Relaxed structures from a DFT study of these cases:
- N on O's site with added H near the interface of amorphous Al2O3 on amorphous InGa3Zn2O8
- N on O's site near the interface of amorphous Al2O3 on amorphous InGa3Zn2O8

They can include metastable forms and reference structures, such as a clean host or a free molecule. Learned potentials proposed many of the starting structures, and made any amorphous part.

A periodic cell (Al52Ga30HIn10NO157Zn20, charge +2), relaxed in r2SCAN:
271
Lattice="11 0 0 0 11 0 0 0 25.3497" pbc="T T T"
Ga 8.383 3.784 0.19
O 7.851 9.371 0.261
O 0.268 9.886 0.282
In 2.559 3.907 0.405
Zn 7.521 0.324 0.734
Zn 3.599 0.71 0.702
Ga 9.577 9.082 0.919
Ga 5.6 5.193 0.99
O 5.892 7.134 0.987
Ga 3.27 7.289 1.067
O 5.77 3.173 1.224
O 8.927 5.337 1.206
O 3.726 5.475 1.164
In 10.922 6.15 1.223
O 1.434 7.714 1.251
O 9.095 2.689 1.528
O 2.947 2.324 1.717
Zn 0.055 2.846 1.656
O 0.418 0.941 1.762
O 3.279 10.153 1.789
Zn 1.421 9.792 1.902
O 8.995 10.521 2.163
O 6.344 0.433 2.29
O 9.846 7.774 2.322
O 0.725 4.492 2.398
Ga 6.065 2.179 2.697
Zn 8.303 6.413 2.726
O 3.911 7.802 2.766
O 5.998 5.396 2.884
Ga 10.288 0.396 3.133
Zn 8.875 3.677 3.101
Ga 5.646 7.237 3.143
O 7.305 7.944 3.323
Ga 2.776 2.044 3.496
Ga 3.852 9.922 3.491
In 7.31 9.979 3.482
O 0.363 9.843 3.636
O 4.616 2.566 3.918
O 7.328 2.69 3.961
Zn 4.67 4.611 3.962
O 0.929 6.753 3.998
Ga 10.673 8.091 3.95
Ga 1.177 4.856 4.149
O 2.86 0.393 4.212
O 8.938 5.21 4.199
O 10 1.864 4.26
Zn 2.796 7.161 4.32
O 5.43 9.811 4.413
O 1.706 2.988 4.64
O 3.044 5.238 4.823
O 8.606 10.754 4.964
O 5.186 7.175 5.097
O 2.984 8.926 5.053
Zn 1.604 10.322 5.142
Ga 8.258 1.587 5.154
O 9.971 8.055 5.638
Ga 5.298 2.462 5.664
Zn 10.737 2.854 5.811
O 5.724 4.275 5.779
In 7.764 4.738 5.813
O 0.421 4.715 5.911
Ga 4.695 8.815 5.914
O 6.585 1.239 6.098
Zn 4.708 5.942 6.418
H 7.838 7.274 6.448
O 8.739 2.907 6.475
Zn 10.655 6.395 6.525
In 2.365 3.927 6.619
In 9.211 9.717 6.714
O 3.878 2.394 6.834
O 0.6 10.274 6.75
O 4.558 10.36 7.021
N 7.581 6.49 7.051
O 7.181 9.257 7.232
Ga 6.319 10.848 7.328
O 0.888 2.494 7.474
O 8.935 5.968 7.517
O 1.302 6.978 7.451
Zn 1.455 0.659 7.742
O 4.449 7.849 7.682
O 3.725 5.094 7.836
Ga 0.878 8.696 7.787
O 8.887 0.366 8.078
Ga 4.347 1.787 8.503
In 7.951 2.286 8.466
O 10.143 8.878 8.492
O 6.077 1.142 8.701
O 6.949 4.161 8.739
Zn 2.864 6.807 8.727
In 6.352 7.786 8.731
Ga 3.93 9.681 8.69
O 3.071 0.558 8.866
O 2.189 9.154 8.947
Ga 5.204 4.643 9.078
Ga 0.278 2.763 9.252
Zn 8.704 5.204 9.349
O 9.544 3.31 9.503
O 0.233 0.871 9.697
O 5.534 9.602 9.652
O 4.404 3.115 9.769
O 1.597 3.919 9.824
Ga 9.548 10.97 9.804
O 5.024 6.251 9.92
O 7.888 7.146 9.969
Ga 9.579 7.903 9.954
O 10.288 6.251 10.187
Zn 1.869 10.976 10.363
O 8.162 1.056 10.543
Zn 6.278 0.195 10.589
O 2.375 6.847 10.728
Ga 2.976 3.26 10.927
O 9.735 9.491 10.993
In 0.809 5.388 11.225
O 2.991 9.794 11.316
O 2.376 1.645 11.519
In 9.135 2.591 11.718
Ga 4.288 6.416 11.69
Zn 7.694 6.316 11.817
O 5.279 1.009 12.044
O 10.964 3.545 12.038
O 3.507 4.644 12.028
Ga 2.198 8.316 11.967
O 8.148 4.47 12.09
O 5.952 6.99 12.351
Zn 3.666 0.124 12.567
O 10.245 1.008 12.794
Ga 1.029 1.428 12.826
O 8.419 7.86 12.939
O 0.575 8.284 12.943
Ga 9.798 9.103 12.865
O 3.452 7.485 13.048
O 0.703 5.62 13.301
Ga 6.154 1.849 13.399
Ga 6.653 8.273 13.531
O 1.943 10.955 13.512
O 8.005 2.102 13.598
O 5.974 3.668 13.634
Al 0.154 4.038 13.847
Al 7.803 4.093 13.811
Zn 4.115 4.163 13.772
O 6.524 10.069 13.772
O 1.357 2.733 14.008
Al 0.712 7.051 14.277
O 9.709 10.008 14.454
Ga 9.419 0.923 14.593
O 9.514 4.01 14.555
O 7.481 5.616 14.758
Al 3.739 7.505 14.875
O 4.196 5.706 15.03
O 5.497 1.367 15.112
O 5.77 7.619 15.101
O 3.406 9.309 15.122
Al 2.03 10.449 15.177
O 2.08 6.822 15.308
O 10.325 7.274 15.297
Al 6.457 10.853 15.326
O 3.294 3.43 15.501
Al 5.875 5.793 15.632
Al 8.768 6.488 15.714
Al 1.501 2.499 15.802
O 0.82 4.28 15.809
O 8.057 0.373 15.909
O 10.547 1.896 15.852
Al 2.523 5.13 15.856
O 2.323 0.945 16.044
Al 9.972 8.979 15.966
O 8.291 8.212 16.095
O 0.701 9.633 16.054
Al 4.799 2.704 16.17
Al 9.844 3.562 16.365
O 5.85 4.123 16.468
O 5.769 9.804 16.538
Al 6.63 8.217 16.745
Al 4.106 9.355 16.768
O 8.15 2.865 16.949
O 9.034 5.177 16.91
O 4.09 7.634 17.017
O 6.735 6.371 17.176
Al 7.369 4.413 17.364
Al 8.042 1.209 17.481
O 2.633 5.286 17.602
O 4.377 1.949 17.667
O 2.949 10.193 17.67
O 1.617 2.569 17.76
Al 1.194 9.612 17.79
Al 2.753 1.025 17.921
O 10.263 9.11 18.119
O 10.396 3.465 18.188
Al 2.929 6.957 18.16
O 6.613 0.625 18.342
O 1.475 7.948 18.253
Al 1.29 4.322 18.381
O 9.44 0.807 18.492
Al 0.001 1.801 18.549
O 6.936 8.541 18.47
O 0.983 0.212 18.59
O 0.215 5.713 18.627
Al 7.337 6.835 18.934
Al 9.55 5.042 18.966
Al 10.836 7.426 18.976
O 7.593 4.77 19.087
O 9.082 6.851 19.09
Al 5.209 1.569 19.217
Al 6.468 10.072 19.377
Al 9.533 10.238 19.361
O 3.476 0.942 19.681
O 4.83 9.344 19.692
O 3.547 6.79 19.786
O 2.015 4.221 20.081
O 6.056 6.446 20.106
O 6.021 2.923 20.151
O 0.57 1.894 20.258
O 8.035 10.058 20.253
Al 1.091 0.141 20.485
Al 6.237 4.707 20.538
O 5.788 0.466 20.634
O 2.221 9.733 20.628
O 9.867 4.675 20.692
O 0.268 7.492 20.699
Al 4.996 7.823 20.672
Al 3.896 10.491 20.694
Al 3.035 5.494 20.845
O 10.537 10.318 20.777
Al 1.425 3.009 21.255
Al 6.637 1.818 21.487
O 4.472 4.642 21.461
Al 0.132 5.809 21.543
Al 1.823 8.13 21.552
O 6.319 8.541 21.71
O 1.88 6.235 21.943
O 3.686 8.117 21.943
Al 7.686 9.537 21.918
O 8.319 2.316 21.977
Al 8.945 4.181 22.147
O 7.265 4.874 22.055
O 1.103 0.392 22.291
O 2.799 2.413 22.263
O 0.547 3.975 22.398
O 4.026 10.888 22.523
Al 10.718 10.16 22.588
Al 4.223 3.376 22.675
O 9.192 9.038 22.727
O 9.884 6.003 22.793
O 7.188 0.054 22.896
O 5.708 2.439 22.867
Al 2.586 0.789 23.058
O 0.907 8.815 23.058
Al 8.517 1.316 23.458
Al 6.665 5.743 23.489
Al 9.334 7.452 23.542
Al 4.28 7.888 23.556
Al 5.471 10.75 23.586
O 5.106 6.389 23.699
O 10.032 0.461 23.882
O 9.352 3.726 23.924
Al 0.112 3.955 24.06
O 7.681 7.085 24.07
O 5.436 9.103 24.262
O 4.115 3.463 24.439
O 2.174 0.522 24.72
O 2.931 7.996 24.707
Al 5.769 2.582 24.778
O 6.721 4.52 24.84
Al 1.102 8.385 24.799
O 7.589 1.908 24.871
O 5.203 0.841 24.957
O 0.979 5.146 25.03
O 10.327 7.68 25.005
O 0.605 2.58 25.069
Al 6.677 8.143 25.115
Al 0.45 0.737 25.201

A periodic cell (Al52Ga30HIn10NO157Zn20, charge +3, net moment 1 μB), relaxed in r2SCAN:
271
Lattice="11 0 0 0 11 0 0 0 25.3497" pbc="T T T"
Ga 8.384 3.861 0.184
O 7.893 9.386 0.229
O 0.296 9.904 0.281
In 2.528 3.916 0.439
Zn 3.6 0.692 0.722
O 5.619 7.165 0.669
Zn 7.631 0.37 0.754
Ga 9.606 9.091 0.945
Ga 5.559 5.228 0.99
O 8.957 5.435 1.08
Ga 3.422 7.331 1.051
O 5.793 3.217 1.214
O 3.698 5.467 1.187
In 10.99 6.176 1.245
O 1.517 7.727 1.216
O 9.062 2.761 1.515
O 2.998 2.312 1.693
Zn 0.007 2.858 1.682
O 3.314 10.096 1.738
O 0.407 0.973 1.761
Zn 1.459 9.726 1.916
O 9.008 10.556 2.136
O 6.304 0.373 2.192
O 0.813 4.474 2.322
O 9.88 7.778 2.328
Ga 6.048 2.116 2.631
Zn 8.296 6.403 2.673
O 6.03 5.531 2.821
O 3.949 7.821 2.796
O 7.269 7.995 3.098
Ga 10.317 0.374 3.155
Zn 8.807 3.609 3.179
Ga 5.632 7.305 3.371
Ga 2.829 2.025 3.476
Ga 3.862 9.864 3.467
In 7.304 10.015 3.475
O 0.389 9.827 3.609
O 7.335 2.5 3.898
O 4.662 2.556 3.883
Zn 4.781 4.593 3.912
O 1.005 6.731 3.893
Ga 10.735 8.055 3.962
O 2.879 0.354 4.137
Ga 1.28 4.834 4.083
O 8.899 5.222 4.137
O 10.037 1.879 4.233
Zn 2.847 7.134 4.399
O 5.439 9.754 4.411
O 1.741 2.952 4.593
O 3.126 5.185 4.732
O 8.683 10.707 4.918
O 2.963 8.938 5.064
Zn 1.612 10.356 5.135
Ga 8.334 1.549 5.171
O 5.071 7.218 5.167
Ga 5.48 2.484 5.588
O 5.973 4.271 5.613
O 10.069 8.005 5.649
Zn 10.802 2.884 5.807
O 0.559 4.726 5.846
In 8.002 4.941 5.971
Ga 4.627 8.878 5.998
O 6.678 1.205 6.107
O 8.815 2.888 6.444
In 2.484 3.925 6.539
Zn 5.047 5.853 6.455
Zn 10.805 6.364 6.606
In 9.169 9.611 6.689
O 0.592 10.301 6.72
O 4.045 2.47 6.764
O 4.563 10.467 7.032
O 7.145 9.237 7.229
N 6.787 6.325 7.345
O 0.975 2.512 7.449
Ga 6.351 10.859 7.362
O 9.254 5.657 7.46
O 1.41 7.051 7.481
Zn 1.47 0.644 7.754
O 3.85 5.103 7.78
O 4.299 8.05 7.8
Ga 0.892 8.746 7.791
H 7.069 5.615 8.027
O 8.87 0.323 8.053
Ga 4.408 1.836 8.441
In 8.006 2.286 8.409
O 10.141 8.866 8.466
O 6.126 1.185 8.698
Zn 2.976 6.778 8.676
Ga 3.881 9.776 8.712
In 6.276 7.893 8.805
O 3.097 0.684 8.886
O 7.003 4.102 8.903
O 2.068 9.416 8.988
Ga 5.251 4.652 9.12
Ga 0.334 2.787 9.207
Zn 8.921 5.197 9.299
O 9.591 3.278 9.495
O 0.234 0.914 9.692
O 5.505 9.698 9.686
O 4.436 3.127 9.764
O 1.64 3.964 9.791
Ga 9.567 10.982 9.765
O 4.991 6.267 9.934
O 7.897 7.183 9.948
Ga 9.577 7.93 9.941
O 10.309 6.303 10.271
Zn 1.863 0.014 10.359
O 8.186 1.048 10.544
Zn 6.292 0.27 10.585
O 2.411 6.923 10.701
Ga 3.005 3.278 10.887
O 9.773 9.517 10.977
In 0.907 5.445 11.179
O 3.016 9.853 11.342
O 2.383 1.705 11.553
In 9.116 2.609 11.649
Zn 7.713 6.32 11.749
Ga 4.288 6.443 11.685
O 10.976 3.565 11.931
O 3.473 4.677 12.017
Ga 2.222 8.368 11.952
O 5.291 1.07 12.054
O 8.197 4.493 12.121
O 5.968 6.988 12.346
Zn 3.664 0.203 12.552
O 10.251 1.111 12.819
Ga 1.036 1.522 12.84
Ga 9.814 9.102 12.82
O 8.444 7.856 12.936
O 0.608 8.312 12.951
O 3.447 7.494 13.051
O 0.715 5.626 13.285
Ga 6.165 1.903 13.398
O 1.927 0.039 13.514
Ga 6.675 8.28 13.497
O 8.013 2.158 13.62
Al 0.056 4.057 13.646
O 5.974 3.717 13.651
Zn 4.109 4.197 13.746
Al 7.818 4.109 13.817
O 6.548 10.073 13.761
O 1.262 2.847 14.071
Al 0.744 7.057 14.253
O 9.725 10.038 14.399
Ga 9.429 0.964 14.574
O 9.561 4.073 14.582
O 7.501 5.615 14.788
Al 3.742 7.513 14.857
O 4.208 5.721 15.036
O 5.518 1.389 15.108
O 5.788 7.634 15.087
O 3.372 9.326 15.095
Al 1.998 10.474 15.148
O 2.087 6.809 15.321
O 10.352 7.286 15.273
Al 6.482 10.875 15.298
O 3.292 3.437 15.487
Al 5.887 5.807 15.622
Al 8.805 6.492 15.693
Al 1.466 2.505 15.841
O 8.084 0.383 15.897
O 10.547 1.908 15.891
Al 2.565 5.129 15.881
Al 9.972 8.998 15.866
O 2.314 0.946 16.05
Al 4.809 2.724 16.148
O 8.318 8.218 16.089
O 0.685 9.653 16.063
O 0.868 4.278 16.161
Al 9.887 3.594 16.381
O 5.852 4.143 16.476
O 5.779 9.835 16.518
Al 6.638 8.236 16.71
Al 4.107 9.402 16.705
O 8.17 2.895 16.94
O 9.058 5.214 16.938
O 4.112 7.687 16.994
O 6.732 6.397 17.183
Al 7.38 4.437 17.346
Al 8.076 1.233 17.457
O 4.388 1.961 17.645
O 2.707 5.313 17.629
O 2.978 10.194 17.694
O 1.616 2.512 17.81
Al 1.2 9.623 17.791
Al 2.77 1.032 17.918
Al 2.955 6.992 18.108
O 10.382 3.466 18.23
Al 1.243 4.328 18.2
O 10.287 9.1 18.176
O 6.641 0.651 18.323
O 1.49 7.955 18.265
O 6.956 8.573 18.444
O 9.442 0.806 18.51
O 0.978 0.192 18.626
Al 0.009 1.803 18.57
O 0.213 5.731 18.658
Al 7.342 6.859 18.915
Al 10.824 7.437 18.897
Al 9.544 5.036 18.976
O 7.589 4.798 19.079
O 9.092 6.868 19.149
Al 5.229 1.599 19.185
Al 6.509 10.11 19.322
Al 9.555 10.241 19.374
O 3.511 0.957 19.667
O 3.583 6.808 19.738
O 4.92 9.327 19.8
O 1.958 4.204 19.995
O 6.043 2.931 20.129
O 6.09 6.483 20.132
O 0.531 1.876 20.297
O 8.038 10.047 20.265
Al 1.086 0.142 20.498
Al 6.238 4.714 20.508
O 5.799 0.474 20.61
O 2.261 9.767 20.619
O 9.838 4.642 20.71
Al 3.013 5.445 20.669
O 0.268 7.501 20.71
Al 4.913 7.74 20.659
Al 3.942 10.552 20.711
O 10.552 10.266 20.807
Al 1.432 3.02 21.214
O 4.42 4.62 21.357
Al 6.629 1.825 21.48
Al 0.076 5.7 21.576
Al 1.872 8.259 21.596
O 1.809 6.328 21.701
O 6.307 8.625 21.69
O 8.318 2.309 21.934
O 3.675 8.155 21.938
O 7.256 4.859 22.027
Al 7.749 9.644 21.958
Al 8.877 4.102 22.113
O 2.793 2.43 22.238
O 1.12 0.385 22.297
O 0.628 4.05 22.387
O 4.033 10.932 22.516
Al 10.732 10.199 22.643
Al 4.21 3.412 22.653
O 9.208 9.058 22.748
O 5.697 2.47 22.843
O 9.888 6.034 22.81
O 7.193 0.12 22.877
Al 2.59 0.828 23.07
O 0.924 8.829 23.062
O 5.139 6.434 23.312
Al 8.556 1.414 23.482
Al 6.689 5.761 23.452
Al 4.305 7.916 23.544
Al 9.351 7.472 23.584
Al 5.475 10.844 23.584
O 10.037 0.493 23.883
O 9.353 3.669 23.865
O 7.664 7.137 24.019
Al 0.117 3.969 24.052
O 5.509 9.148 24.125
O 4.107 3.541 24.412
O 2.182 0.544 24.719
O 2.97 7.997 24.666
Al 5.75 2.634 24.777
O 6.707 4.575 24.811
Al 1.143 8.395 24.824
O 5.161 0.908 24.932
O 7.574 1.945 24.865
O 0.981 5.18 24.983
O 10.362 7.708 25.012
O 0.605 2.601 25.061
Al 6.691 8.208 25.093
Al 0.476 0.758 25.247

A periodic cell (Al52Ga30HIn10NO157Zn20, charge +3, net moment 1 μB), relaxed in r2SCAN:
271
Lattice="11 0 0 0 11 0 0 0 25.3497" pbc="T T T"
Ga 8.371 3.785 0.189
O 7.805 9.344 0.274
O 0.316 9.861 0.323
In 2.538 3.832 0.359
Zn 7.24 0.24 0.567
Zn 3.641 0.607 0.682
O 5.555 7.141 0.722
Ga 5.637 5.222 0.937
Ga 9.567 9.097 0.92
Ga 3.479 7.267 1.064
O 5.811 3.172 1.195
O 8.913 5.363 1.169
In 10.934 6.151 1.195
O 3.722 5.318 1.343
O 1.538 7.645 1.29
O 9.041 2.735 1.583
O 3 2.259 1.67
Zn 10.979 2.855 1.65
O 0.424 0.974 1.768
O 3.333 10.065 1.805
Zn 1.48 9.626 1.922
O 6.254 0.351 2.25
O 9.012 10.463 2.204
O 9.843 7.748 2.298
O 0.708 4.488 2.373
Ga 6.057 2.114 2.632
Zn 8.272 6.38 2.704
O 6 5.448 2.831
O 3.96 7.727 2.874
Ga 10.324 0.358 3.109
O 7.237 7.931 3.138
Zn 8.736 3.697 3.152
Zn 4.313 4.544 3.255
Ga 2.781 1.933 3.437
In 7.296 9.953 3.441
Ga 5.64 7.184 3.499
Ga 3.904 9.852 3.524
O 0.397 9.799 3.624
O 4.591 2.587 3.802
O 7.284 2.556 3.946
Ga 10.58 8.113 3.94
Ga 1.171 4.779 4.11
O 2.897 0.318 4.215
O 0.786 6.709 4.159
O 9.993 1.762 4.303
O 8.828 5.217 4.258
Zn 2.633 7.197 4.251
O 5.458 9.708 4.473
O 1.735 2.918 4.57
O 3.053 5.245 4.599
O 8.511 10.668 5.011
O 2.999 8.865 5.119
Ga 8.251 1.512 5.156
Zn 1.612 10.283 5.156
O 5.361 7.187 5.373
Ga 5.415 2.553 5.492
O 5.835 4.326 5.583
O 9.867 8.023 5.614
Zn 10.723 2.751 5.832
O 0.456 4.602 5.876
In 7.816 4.789 6
Zn 4.514 5.661 6.034
O 6.572 1.232 6.078
Ga 4.666 8.805 6.06
Zn 10.861 6.406 6.293
O 8.749 2.854 6.494
In 2.334 3.748 6.549
In 9.093 9.627 6.732
O 0.498 10.279 6.684
O 4.029 2.502 6.757
O 4.52 10.442 7.044
Ga 6.293 10.868 7.318
O 9.167 5.855 7.372
O 1.317 7.087 7.405
O 7.072 9.202 7.392
O 0.924 2.387 7.471
H 8.77 6.73 7.48
O 3.484 5.212 7.626
Zn 1.455 0.517 7.815
Ga 0.784 8.75 7.77
O 4.306 8.054 7.918
N 6.614 4.79 8.028
O 8.947 0.276 8.124
Ga 4.442 1.879 8.427
In 8.132 2.191 8.474
O 10.055 8.758 8.452
O 6.17 1.234 8.676
Zn 2.788 6.9 8.695
Ga 3.844 9.839 8.744
Ga 4.869 4.858 8.844
O 3.134 0.733 8.912
O 2.001 9.515 8.885
O 7.336 4.188 9.02
In 6.132 7.983 9.094
Ga 0.424 2.728 9.271
Zn 9.104 5.174 9.322
O 9.703 3.273 9.496
O 4.453 3.26 9.664
O 0.263 0.88 9.753
O 1.675 3.953 9.823
O 7.864 7.143 9.831
O 5.435 9.82 9.784
O 4.873 6.326 9.923
Ga 9.588 10.995 9.869
Ga 9.53 7.946 10.007
O 10.306 6.327 10.297
Zn 1.907 0.049 10.42
O 8.213 1.127 10.547
Zn 6.3 0.379 10.612
O 2.306 6.938 10.697
Ga 3.071 3.279 10.906
O 9.757 9.518 11.01
In 0.881 5.409 11.263
O 3.031 9.805 11.294
O 2.423 1.701 11.533
In 9.195 2.641 11.746
Ga 4.273 6.446 11.724
Zn 7.699 6.316 11.758
O 3.504 4.684 12.03
Ga 2.188 8.366 11.98
O 5.268 1.136 12.053
O 0.018 3.594 12.054
O 8.198 4.509 12.089
O 5.969 7.096 12.228
Zn 3.72 0.128 12.568
O 10.283 1.046 12.799
Ga 1.07 1.469 12.84
O 8.421 7.896 12.864
Ga 9.817 9.118 12.895
O 3.445 7.51 13.049
O 0.588 8.327 12.974
O 0.741 5.664 13.329
Ga 6.174 1.928 13.416
Ga 6.667 8.313 13.497
O 1.98 10.976 13.491
O 8.027 2.147 13.591
O 6 3.747 13.624
O 6.519 10.111 13.734
Al 7.84 4.143 13.807
Zn 4.12 4.179 13.779
Al 0.193 4.082 13.879
O 1.39 2.768 14.021
Al 0.731 7.091 14.309
O 9.717 10.041 14.463
Ga 9.439 0.956 14.598
O 9.541 4.036 14.555
O 7.51 5.667 14.737
Al 3.758 7.539 14.887
O 4.212 5.737 15.017
O 5.515 1.41 15.107
O 5.783 7.646 15.056
O 3.427 9.344 15.112
Al 2.05 10.48 15.167
O 2.102 6.862 15.332
O 10.331 7.31 15.309
Al 6.47 10.885 15.301
O 3.316 3.462 15.506
Al 5.898 5.818 15.608
Al 8.773 6.528 15.733
Al 1.524 2.528 15.812
O 0.846 4.314 15.809
O 8.065 0.407 15.892
O 10.567 1.924 15.853
Al 2.546 5.163 15.86
O 2.345 0.973 16.035
Al 9.985 9.016 15.99
O 0.724 9.662 16.042
O 8.296 8.256 16.081
Al 4.815 2.734 16.179
Al 9.849 3.581 16.366
O 5.87 4.154 16.45
O 5.785 9.832 16.508
Al 6.637 8.249 16.732
Al 4.125 9.393 16.763
O 8.159 2.885 16.945
O 9.042 5.197 16.903
O 4.114 7.668 17.002
O 6.755 6.405 17.148
Al 7.381 4.433 17.355
Al 8.044 1.226 17.476
O 2.655 5.313 17.605
O 4.394 1.977 17.67
O 2.965 10.225 17.665
O 1.631 2.594 17.755
Al 1.216 9.641 17.78
Al 2.77 1.054 17.921
O 10.273 9.136 18.088
O 10.409 3.489 18.18
Al 2.949 6.988 18.15
O 1.492 7.977 18.248
O 6.62 0.632 18.332
Al 1.297 4.35 18.368
O 9.448 0.828 18.478
Al 0.008 1.823 18.537
O 6.935 8.564 18.459
O 0.989 0.236 18.581
O 0.223 5.742 18.598
Al 9.561 5.074 18.95
Al 7.346 6.862 18.923
Al 10.851 7.449 18.963
O 7.602 4.803 19.071
O 9.093 6.883 19.069
Al 5.23 1.579 19.216
Al 9.546 10.259 19.344
Al 6.476 10.086 19.385
O 3.495 0.961 19.677
O 4.828 9.365 19.67
O 3.563 6.809 19.777
O 6.067 2.931 20.127
O 2.002 4.244 20.072
O 6.072 6.468 20.101
O 8.056 10.071 20.235
O 0.566 1.911 20.25
Al 1.076 0.161 20.479
Al 6.253 4.72 20.511
O 5.823 0.48 20.635
O 2.201 9.753 20.603
O 9.881 4.708 20.674
O 0.274 7.509 20.691
Al 5.004 7.844 20.657
Al 3.873 10.491 20.67
Al 3.046 5.504 20.823
O 10.535 10.324 20.775
Al 1.417 3.031 21.243
O 4.478 4.613 21.394
Al 6.678 1.84 21.465
Al 0.139 5.831 21.536
Al 1.826 8.148 21.537
O 6.329 8.592 21.674
O 1.895 6.246 21.93
O 3.678 8.179 21.91
Al 7.719 9.551 21.898
O 8.357 2.319 21.975
O 7.294 4.863 22.024
Al 8.978 4.183 22.133
O 1.096 0.405 22.287
O 2.784 2.441 22.265
O 0.519 3.977 22.389
O 4.014 10.926 22.486
Al 4.234 3.384 22.64
Al 10.733 10.156 22.593
O 9.206 9.034 22.733
O 5.717 2.436 22.844
O 9.89 6.008 22.798
O 7.226 0.057 22.896
Al 2.578 0.81 23.043
O 0.932 8.82 23.067
Al 6.673 5.75 23.427
Al 8.554 1.328 23.465
O 5.093 6.362 23.477
Al 4.269 7.867 23.509
Al 5.48 10.753 23.487
Al 9.334 7.452 23.553
O 10.055 0.446 23.912
O 9.354 3.722 23.933
Al 0.11 3.953 24.055
O 7.665 7.088 24.072
O 5.415 9.12 24.186
O 4.134 3.47 24.416
O 2.203 0.521 24.714
Al 5.786 2.593 24.739
O 2.956 7.921 24.702
O 6.716 4.548 24.806
Al 1.147 8.354 24.803
O 5.27 0.802 24.934
O 7.595 1.926 24.858
O 0.998 5.137 25.015
O 10.347 7.687 25.009
O 0.618 2.579 25.073
Al 6.618 8.154 25.062
Al 0.48 0.717 25.227
